Simulation summary

DFT-r2SCAN gives SnGe4SeTe4 [Cm, monoclinic] (-1% biaxial strain parallel to (010)) a maximum distance from Te to its first-shell neighbors of 3.325 Å and an ε_zz (z normal to the (010) plane) of 0.446 %.
DFT-r2SCAN predicts that Cd4ZnHgTe6 [Pm, monoclinic] (under uniaxial strain of +0.75% in the [010] direction) has a maximum distance from Te to its first-shell neighbors of 2.868 Å and a strain averaged over the two transverse directions of -0.242 %.
DFT-PBEsol predicts that RuSTe [Cm] (-2% biaxial strain in the (001) plane) has a maximum distance from Te to its first-shell neighbors of 2.855 Å and an ε_zz (z normal to the (001) plane) of 2.089 %.
DFT-PBEsol predicts that ordered MnSe0.5Te0.5 [C222, orthorhombic] (under uniaxial strain of -1% in the [001] direction) has a maximum distance from Te to its first-shell neighbors of 2.647 Å and a strain averaged over the two transverse directions of 0.429 %.
DFT-PBE gives HgZn4Se4Te [Imm2, orthorhombic] (+2.4% biaxial strain parallel to (001)) a maximum distance from Te to its first-shell neighbors of 2.655 Å and an ε_zz (z normal to the (001) plane) of -2.892 %.
DFT-PBEsol gives SnGeSeTe [Pmm2] (+1.5% biaxial strain in the (001) plane) a maximum distance from Te to its first-shell neighbors of 3.100 Å and an ε_zz (z normal to the (001) plane) of -1.101 %.
rVV10 gives Sn4Ge4Se7Te [Pm, monoclinic] (under uniaxial strain of +2% in the [100] direction) a maximum distance from Te to its first-shell neighbors of 3.490 Å and a strain averaged over the two transverse directions of -0.636 %.
rev-vdW-DF2 predicts that Mo3VS2Te6 [Pmm2, orthorhombic] (+1.5% biaxial strain parallel to (010)) has a maximum distance from Te to its first-shell neighbors of 2.783 Å and an ε_zz (z normal to the (010) plane) of -1.313 %.
PBE+D3(BJ) predicts that Ga8Te3Se3S2 [Cm, monoclinic] (under uniaxial strain of +3% in the [010] direction) has a maximum distance from Te to its first-shell neighbors of 2.664 Å and a strain averaged over the two transverse directions of -0.706 %.
DFT-PBE predicts that Ge3Sc2Se3Te3 [C2/m, monoclinic] (under an applied pressure of 1 GPa) has a maximum distance from Te to its first-shell neighbors of 3.013 Å and a relative volume change of -1.980 %.
DFT-r2SCAN predicts that PtPdTe4 [P2_1/c, monoclinic] (under uniaxial strain of +1.2% in the [001] direction) has a maximum distance from Te to its first-shell neighbors of 3.068 Å and a strain averaged over the two transverse directions of -0.467 %.
DFT-PBEsol gives PtSTe [Cm] (+3% uniaxial strain along [010]) a maximum distance from Te to its first-shell neighbors of 2.686 Å and a strain averaged over the two transverse directions of -1.383 %.
DFT-PBE gives In3GaTe2Se2 [F222, orthorhombic] a maximum distance from Te to its first-shell neighbors of 2.839 Å.
DFT-PBE predicts that Te2SO9 [Cmmm, orthorhombic] (under an applied pressure of 8 GPa) has a maximum distance from Te to its first-shell neighbors of 1.941 Å and a relative volume change of -6.634 %.
DFT-PBEsol predicts that MnTe [Cmcm, orthorhombic] (under uniaxial strain of +1.2% in the [010] direction) has a maximum distance from Te to its first-shell neighbors of 2.841 Å and a strain averaged over the two transverse directions of -0.535 %.
DFT-PBE predicts that MoRuSe2Te2 [P2/m, monoclinic] (under an applied pressure of 2 GPa) has a maximum distance from Te to its first-shell neighbors of 2.872 Å and a relative volume change of -1.954 %.